DFT results

When orthorhombic tungsten trioxide (#60) (+1% uniaxial strain along [100]) is calculated with HSE06, the unit-cell parameter a is 7.644 Å, the lattice parameter b is 7.690 Å, the c is 7.477 Å, the D_calc is 7.006 g/cm³, the average nearest-neighbour interatomic distance is 1.778 Å and the shortest center-to-vertex distance in the W coordination polyhedron is 1.763 Å. Experiment gives unstrained WO3 (rhombic, Pbcn) a density of 7.16 g/cm³. When CoWZrSi₂ (#119) (+3% biaxial strain in the (110) plane) is calculated with HSE06, the net magnetization is 0.58 μB/atom. We ran MACE-MPA-0 (machine-learned potential) on InAgCu₄ (#12) (on the lattice of Au4AgIn) and found that its min. optical phonon freq. at Γ (imag. as negative) is -35.21 cm^-1. When SnBeLi₂S₄ (#82) is calculated with MACE-MPA-0 (machine-learned potential), the isotropic shear modulus μ (Hill approximation) is 22.31 GPa, the E_Hill is 57.13 GPa, the elastic stiffness coefficient c11 is 61.91 GPa, the elastic stiffness coefficient c12 is 28.06 GPa, the elastic stiffness coefficient c13 is 37.82 GPa and the elastic stiffness coefficient c33 is 59.49 GPa. When B19 RhMo (#51) (+1.2% uniaxial strain along [010]) is calculated with HSE06, the calculated energy band gap is 0.00 eV. In the lab, unstrained RhMo (phase not stated) shows a band gap of 0 eV (a metal, no gap). When Ti₂Sr₂Ba₂Se₇S (#1) is calculated with r2SCAN, the electron effective mass m* is 1.40 mₑ. We ran PET-OMat-S (machine-learned potential) on GaAlMg₆ (#123) and found that its formation enthalpy is -0.02 eV/atom. We ran PBEsol+SOC on YPdAuAg (I-4m2) and found that its density of states within about 0.2 eV of the Fermi energy is 0.496 states/eV per atom and its Fermi velocity averaged over the Fermi surface is 4.593 10⁵ m/s. When GaInSe₃ (#36) is calculated with PET-OMat-S+D3(BJ) (machine-learned potential), the formation enthalpy is -0.54 eV/atom. When Al₃Mo (#194) is calculated with vdW-DF3-opt2, the formation enthalpy is -0.13 eV/atom. We ran PBEsol on ScAcK₂Se₄ (#10) and found that its static dielectric constant κ is 17.8. When SnSr₃Se₄ (#65) is calculated with LDA, the electron effective mass m* is 0.28 mₑ. When Ag₂Ti (#191) is calculated with PBEsol, the longitudinal wave speed cL in a polycrystal is 4.614 km/s, the transverse sound velocity vt of the polycrystalline aggregate is 2.205 km/s and the θD from elastic constants is 290.3 K. We ran r2SCAN on Al₂IrRhBa (#119) and found that its resistivity ρ at 300 K is 24.5 μΩ-cm. When AgPdLuMg (#216) is calculated with r2SCAN, the D_calc is 8.979 g/cm³, the average nearest-neighbour interatomic distance is 2.918 Å, the unit-cell parameter a is 6.738 Å and the average nearest-neighbor distance at the 14-coordinate Lu site is 3.111 Å. We ran PBEsol on SnAg₂MgSSe₃ (#8) and found that its bulk modulus is 53 GPa. We ran DD-r2SCANH on Li₂KP (#166) and found that its calculated minimum direct energy gap is 1.813 eV. We ran PBEsol on Ti₃HfSi₂C₆ (#156) (+1.5% biaxial strain in the (0001) plane, other dimensions held) and found that its elastic strain energy is 7.066 meV atom⁻¹ and its mean biaxial stress (tension positive) is 5.886 GPa. When TiNiGe (Pnma) (-1.5% biaxial strain in the (001) plane) is calculated with PET-OMat-S+D3(BJ) (machine-learned potential), the atomic volume is 13.2 Å³ per atom. We ran PBEsol on ZrWN2 (P-6) and found that its calculated energy band gap is 0.00 eV. When CsRbTe2 (Pmc21) is calculated with r2SCAN+D3(BJ) (remark: doubtful: it includes the strain energy of another functional's geometry), the formation enthalpy is -1.06 eV/atom. When Ge4AsP3 (I4mm) is calculated with r2SCAN+SOC, the atomic volume is 18.5 Å³ per atom. When Zn₂Cu₃Mo (#123) is calculated with LDA (VWN), the density of states within about 0.2 eV of the Fermi energy is 0.450 states/eV per atom. When AlGa₅N₂P₄ (#156) (-1.6% biaxial strain in the (11-20) plane) is calculated with PET-OMat-S+D3(BJ) (machine-learned potential), the atomic volume is 16.8 Å³ per atom.